gaseous Ta(SiH3)(CO)4 by PBE0-D3(BJ)//ωB97X-D3(BJ) → ΔE(singlet → triplet) 50.4 kJ mol⁻¹
silicon, Bi$_{Si}$-In$_{Si}$ complex, global-minimum configuration found for each charge state by HSE06 → Ω$_{rel}$ at q = 0 25.8 Å3, biaxial strain coefficient of the formation energy, (001) plane, tensile strain positive, charge state q = 0 -199 meV/%, minimum ∂E$_{form}$/∂ε over orientations, uniaxial tension along [110] with lateral relaxation, charge state 0 -99 meV/%, strain derivative of the defect formation energy for uniaxial stress along [110] (tensile strain positive), charge state 0, maximum over defect orientations -87 meV/%
a-Ga-Zn-O (cation ratio Ga:Zn = 1:1), Ga atom (bonded to 4 O; 3.54 Å from the defect) at interstitial H (charge -1; as H on metal; nearest metals Zn at 1.7 Å, Zn at 1.7 Å, Ga at 2.6 Å, Ga at 3.0 Å and Zn at 3.4 Å) by LAK on r2SCAN geometries (remark: such values missed their lab check; a learned potential made the glass; the structure isn't a minimum in HSE06; usually not the lowest form at this charge) → ⁷¹Ga quadrupolar coupling constant C_Q 16.6 MHz
Si$_{0.5}$Ge$_{0.5}$(100) surface with OH on the Si atom and H on the Ge atom of every dimer, on alternating sides of the dimer row, etch step (*GeH)(*Si)2Si(OH) + HCl(g) → (*GeH)(*Si)2SiCl + H2O(g) (HCl replacing OH), central Si, starting bonds to O/Si/Si/Ge = 1.66/2.35/2.36/2.47 Å, dissociation of the 1.66 Å bond, 1.22 nm² per cell by transition-state theory on HSE06-D3(BJ)//r2SCAN+rVV10 with a CCSD(T) cluster correction (remark: r2SCAN+rVV10 missed its lab check on barriers; one random arrangement of the alloy) → log10 of the elementary-step rate per free surface site in s⁻¹ from the gas at p = 1 Torr and T = 25 °C -8.6, log10 of the elementary-step rate per free surface site in s⁻¹ from the gas at p = 1 Torr and T = 250 °C -3.9, log10 of the elementary-step rate per free surface site in s⁻¹ from the gas at p = 1 Torr and T = 600 °C -1.3, log10 of the forward rate constant (s⁻¹) at 25 °C, starting from the adsorbed reactant -4.8, log10 of the forward rate constant (s⁻¹) at 250 °C, starting from the adsorbed reactant 2.5, log10 of the forward rate constant (s⁻¹) at 600 °C, starting from the adsorbed reactant 6.3
clean Cu(111), band of the antisymmetric Cu-O stretch of O bonded to three Cu (2 modes per cell) at the reacting site after the step RuO4 → RuO3* + O*, computational cell 0.9 nm² in area by rev-vdW-DF2 (remark: such values missed their lab check in r2SCAN+rVV10; the product may have lower forms) → intensity-weighted average harmonic wavenumber 414 cm⁻¹
wurtzite AlN in P63mc, K on Al's site by HSE06 (remark: a further charge may be stable) → most positive thermodynamically stable charge state 2 e, lower end of the stable charge-state range -2 e
amorphous In-Ga oxide (In:Ga = 2:1), O atom (bonded to 3 Ga; 2.78 Å from the defect) at an O vacancy holding one H (charge +1; as H on metal; the missing O was bonded to 2 In and 2 Ga; nearest metals Ga at 1.8 Å, Ga at 2.6 Å, In at 2.7 Å, Ga at 3.5 Å and Ga at 3.5 Å) by HSE06 on r2SCAN geometries (remark: such values missed their lab check; a learned potential made the glass; includes a lasting rearrangement of the glass) → ¹⁷O quadrupolar coupling constant C_Q 6.85 MHz
HfO2 in Pca21, Al on Hf's site next to Y on Hf's site, charge -1, spin 1/2, about C1 symmetry, nucleus: Y with 7 O at 2.13 to 2.56 Å, part of the defect, 2.56 Å from the atom with the most spin by HSE06 (remark: this charge is never the stable one; the electron may be partly the host's own; the isotropic part lacks core polarization) → ⁸⁹Y HFC principal value (smallest in magnitude) 0.64 MHz, intermediate-magnitude principal value of the ⁸⁹Y hyperfine tensor 0.68 MHz, ⁸⁹Y principal hyperfine coupling constant (largest in magnitude) -2.54 MHz
gaseous YH(OiPr)2, name: hydridodiisopropoxoyttrium by ωB97M-V//ωB97X-D3(BJ) → H 1s character of the vertically ionized orbital 65 %, O 2p character of the vertically ionized orbital 13 %, Y 5s character of the vertically ionized orbital 10 %, Y 4d character of the vertically ionized orbital 5 %, ionized-orbital character not attributable to occupied free-atom shells (vertical ionization) 4 %, r$_{rms}$ of the orbital vacated on vertical ionisation 1.8 Å
reaction TiBr4* → TiBr3* + Br* on Al-terminated γ-TiAl(110) precovered with 6.6 C2H5 per nm², slab area 1.37 × 10⁻¹⁴ cm² per cell by optB88-vdW//rev-vdW-DF2 (remark: the same calculation in rev-vdW-DF2 missed its lab check on clean surfaces' barriers; the surface itself rearranges; the program warned about an electronic state; the barrier may be too high, as the path starts above the reactants' lowest state; the layer rearranges into a higher form than its reference, and a lower one may exist; may include a further rebuilding of the surface) → activation barrier relative to the adsorbed reactant 2.10 eV
non-crystalline In–Ga–Zn oxide with [In]:[Ga]:[Zn] = 3:2:1, Ga atom (with a share of the trapped electrons; neighbours O at 1.90, 1.92 and 1.98 Å; nearest metal In at 2.69 Å; 2.34 Å from the defect) at interstitial H (charge -1; as a hydroxyl; nearest metals Ga at 2.3 Å, In at 2.5 Å, Ga at 2.5 Å, In at 2.6 Å and In at 2.9 Å) by r2SCAN (remark: a learned potential made the glass; metals trap two of the electrons, and in HSE06 such forms are almost never as stable as charge +1; includes a lasting rearrangement of the glass) → increase in s-electron count within the atomic sphere relative to the same atom without the defect 0.11
CH$_3$OH* dissociation to CH$_3$* + OH* on Rh(111) with 1.3 acac/nm² preadsorbed, 1.57 nm² cell, acac: acetylacetonate by r2SCAN+rVV10//rev-vdW-DF2 (remark: not checked against measurements; the slab's lower magnetic state isn't used) → reaction energy relative to isolated adsorbed species, without coadsorbate interactions -0.25 eV
wet-etch step in which aqueous HF$_2$⁻ breaks the Ge-O bond of the GeO$_2$ cluster model Ge(OH)$_3$-OGe(OH)$_3$, associative attack at 1 molar etchant, with 4 more water molecules included explicitly by ωB97M-V/SMD//B3LYP-D4 (remark: this method missed its lab check) → electronic energy of the product complex relative to the isolated reactants -108.7 kJ mol⁻¹
an O vacancy with added 2 H near the interface of Al2O3 on cation-terminated In0.5Ga0.5As(001), 0.1 Å into the In0.5Ga0.5As from interface 1, the upper cation-terminated (001) face of In0.5Ga0.5As against Al2O3 by HSE06 (remark: one site in one model; the passivant doesn't stay bonded at the defect) → M$_{tot}$ (spin) for charge state +3 1 Bohr magnetons, highest Hirshfeld atomic spin density, on Ga, q = +3 0.18 Bohr magnetons
a-In-Ga-O (cation ratio In:Ga = 1:1), O atom (of those within 4 Å) whose 1s level changes most at an O vacancy (charge +2) by LAK with a full core hole on r2SCAN geometries (remark: such values missed their lab check; a learned potential made the glass; some sites aren't minima in HSE06; some sites include a lasting rearrangement of the glass) → average defect-induced shift in the spectral centroid of the O K edge, same atom with and without the defect, for the 3 absorbing sites bonded to 3 In -0.04 eV, O K-edge absorption centroid shift relative to the same atom without the defect, averaged over the 9 sites coordinated by 3 In and 1 Ga -0.13 eV, average defect-induced shift in the spectral centroid of the O K edge, same atom with and without the defect, for the 3 absorbing sites bonded to 4 In -0.12 eV, O K-edge absorption centroid shift relative to the same atom without the defect, averaged over the 9 sites coordinated by 1 In and 2 Ga 0.05 eV
non-crystalline In–Ga–Zn oxide with [In]:[Ga]:[Zn] = 1:4:1, O atom (bonded to 2 In and 1 Ga; 3.12 Å from the defect) at an O vacancy (charge +2; the missing O was bonded to 2 Ga and 2 Zn; nearest metals Ga at 2.0 Å, Zn at 2.4 Å, Ga at 2.8 Å, Zn at 2.9 Å and Zn at 3.3 Å) by LAK on r2SCAN geometries (remark: such values missed their lab check; a learned potential made the glass) → ¹⁷O quadrupolar coupling constant C_Q 5.21 MHz
fully strained Si$_{0.5}$Ge$_{0.5}$ epilayer on (001)-oriented silicon, Ge atom (bonded to 1 H at 1.68 Å, 1 Si at 2.37 Å and 2 Ge at 2.40 to 2.41 Å; bonded to the added H; 7.5 Å into the Si0.5Ge0.5 from the other interface) at interstitial H (charge +1; 8.2 Å into the Si0.5Ge0.5 from the interface) in a stack by HSE06 (remark: one small model of the interface) → q_Ge (IAO, ground state) 0.18 e
migration of the complex of substitutional Mo and a vacancy on Al sites along the Σ3 (111) symmetric tilt grain boundary about [1-10] in CsCl-structured IrAl by RPBE (remark: not checked against measurements; not relaxed in its magnetic state) → excess migration barrier over bulk for the easiest direction -1.52 eV, migration barrier in the easiest direction minus the bulk's, plus the segregation energy -2.24 eV
a shorted capacitor of polar (Pca21) Hf0.5Zr0.5O2 (001) between Ti-ended TiB2(0001) electrodes, 8 cation planes thick, ordered alloy, AlB2-type TiB2 strained to fit the film, abrupt single-domain model, polarization counted from cubic fluorite, polarized from bottom to top, with one O moved from the film's outermost layer into the electrode at the top interface, one per 79 Å², neutral cell by spin-polarized r2SCAN+rVV10 on geometries relaxed without spin (remark: the same calculation in r2SCAN+rVV10 missed its lab check; includes a change in the film far from the defect) → O transfer energy from the film into the electrode 6.82 eV
4H-SiC in P63mc, Nb on Si's site, 4H polytype, charge -1, spin 1, on the quasi-cubic site of Si, about C3v symmetry, nucleus: Nb with 5 C at 2.08 to 2.78 Å, part of the defect and with the most spin by PBEsol on HSE06 geometries → Voronoi atomic spin population ρ 1.063 electrons
Pd(111) with 1.0 Cl per nm² on its terrace, etch step *PdCl + *Cl → PdCl2(g) (the Pd is an adatom, and takes Cl from the terrace), 1.05 nm² cell by rev-vdW-DF2//r2SCAN+rVV10 (remark: not checked against measurements; a higher saddle may lie on the way; its electronic state is in doubt; the open-shell product is less sure) → max_(i<j) (E$_j$ − E$_i$) along the reaction path, including desorption 3.80 eV
SnS-type single-layer SnSiSSe (top sublayer Si + S, bottom sublayer Sn + Se), coherent switching, fixed cell by HSE06 on r2SCAN+rVV10 geometries (remark: not checked against measurements; not at this method's own saddle) → energy barrier ΔE for ferroelectric switching 940.33 meV per 4-atom cell
non-crystalline In–Ga–Zn oxide with [In]:[Ga]:[Zn] = 5:1:3, O atom (bonded to 2 In and 2 Zn; 4.00 Å from the defect) at interstitial H (charge +1; as a hydroxyl; nearest metals In at 2.6 Å, In at 2.6 Å, In at 2.7 Å, In at 2.7 Å and In at 2.8 Å) by HSE06 on r2SCAN geometries (remark: such values missed their lab check; a learned potential made the glass) → ¹⁷O quadrupolar coupling constant C_Q 2.32 MHz
MoO$_2$Br$_2$ + HCOOH → MoO(HCOO)(OH)Br$_2$ (addition, gas phase) by ωB97X-D3(BJ) → H···O distance for the cleaved bond in the product 2.74 Å, H-O Mayer BO (cleaved bond, product) 0.00, Mo-O distance in the product (new bond) 2.05 Å, Mo–O Mayer bond order in the product (new bond) 1.00, H-O distance in the product (new bond) 0.97 Å, H–O Mayer bond order in the product (new bond) 0.91
(111)-oriented germanium in which every top surface atom carries one H atom, etch step (*Ge)SiBr3 + HF(g) + H2O(g) → *GeH + H2O(g) + SiBr3F(g) (HF breaking the last Si-Ge back bond, with H2O as the proton's relay), simulation box with 1.25 nm² in-plane area by r2SCAN+rVV10 (remark: not checked against measurements) → co-adsorption energy of the two reactant molecules (negative if bound) -0.84 eV, reaction energy from separated reactants to separated products -0.74 eV, E(adsorbed products) − E(separated reactants) -1.19 eV, combined desorption energy of the two volatile products 0.45 eV
the first transition state in the aqueous cleavage of the Si-Si bond of Si(SiH3)(OH)2-SiH3 (a cluster model of silicon) by water, 4 further explicit waters, in pure water, direct path with no adduct; at this point: Si-O forms, Si-Si breaks and H transfer by B3LYP-D4/C-PCM → internuclear distance of the scissile Si–Si bond to the leaving group 3.134 Å, magnitude of the imaginary wavenumber 80 cm⁻¹, incipient Si–O bond length 1.707 Å, forming bond–leaving group bond angle 177 °
molybdite (molybdenum trioxide), Au$_{Mo}$ by DD-RSH-CAM (remark: spin-orbit coupling matters here, and is left out; less sure for a partly filled d or f shell; the carriers may be the host's own; a charge may not be stable) → (4-/3-) level relative to the valence band maximum 3.41 eV, (4-/3-) level's depth below the conduction band minimum 1.24 eV
amorphous CaMgSi2O6, reaction Si-O + HF → Si-F + H-O of one molecule with one Si-O bond, at one 1.65 Å bond picked as typical, with the attacked Si bonded to 4 O, and the leaving O to 2 Si at an angle of 121° to the bond by r2SCAN+rVV10 (remark: barely checked against measurements; a learned potential made the glass; other bonds change too; probably about 0.2 eV too low, to judge by coupled cluster on molecules; the search is unsure in glasses with a metal; includes the molecule's move from another atom, where it may react more easily) → energy barrier relative to the most stable pre-reaction complex at the bond 1.80 eV
amorphous In-Zn oxide (In:Zn = 1:3), O atom (neighbours Zn at 1.81 Å (which has 3 O), Zn at 1.88 Å (4 O), Zn at 2.06 Å (4 O), Zn at 2.07 Å (4 O); 2.76 Å from the defect) at an O vacancy (charge +2; the missing O was bonded to 1 In and 3 Zn; nearest metals Zn at 2.4 Å, In at 2.4 Å, Zn at 2.5 Å, Zn at 2.7 Å and Zn at 2.9 Å), 1 eV broadening, energy scale calibrated to ZnO's measured peak by LAK with a full core hole on r2SCAN geometries (remark: such values missed their lab check; a learned potential made the glass) → oxygen K-edge photoabsorption onset (defined by σ reaching 0.25 Mb) 531.41 eV, O K-edge XAS centroid (528–548 eV) 538.57 eV, O K-edge absorption peak energy (single peak) 536.1 eV
non-crystalline In–Ga–Zn oxide with [In]:[Ga]:[Zn] = 2:1:3, O atom (bonded to 1 In, 1 Ga and 2 Zn; 2.95 Å from the defect) at an O vacancy (charge 0; the missing O was bonded to 2 In and 1 Zn; nearest metals Zn at 1.3 Å, In at 2.1 Å, In at 2.2 Å, Ga at 2.9 Å and Ga at 3.0 Å) by r2SCAN (remark: such values missed their lab check; a learned potential made the glass) → ¹⁷O quadrupolar coupling constant C_Q 2.00 MHz, EFG tensor asymmetry 0.58
C diffusion toward the bulk at the Ti(0001) surface, 1.9 C atoms/nm², from the lowest-energy site within 2.15 Å below the surface to the lowest-energy site at a depth of 2.15–4.3 Å by rev-vdW-DF2 + harmonic transition-state theory (remark: this method missed its lab check; magnetic, but relaxed without spin; a whole plane shifted sideways, so it may depend on the slab's size) → lg(k/s⁻¹) at 200 °C 0.6, lg(k/s⁻¹) at 300 °C 2.8, lg(k/s⁻¹) at 400 °C 4.3
Se-site-doped 2H-WSe$_2$ (P63/mmc) with an atomic ratio P/(Se + P) of 2.08% (6.7×10²⁰ cm⁻³), layered bulk, periodic dopants (q = 0), undoped r2SCAN+rVV10 cell, w/o SOC by HSE06 on r2SCAN+rVV10 geometries (remark: this method missed its lab check) → calculated hole-induced band gap change in the pristine host (jellium model, equal carrier density) -0.030 eV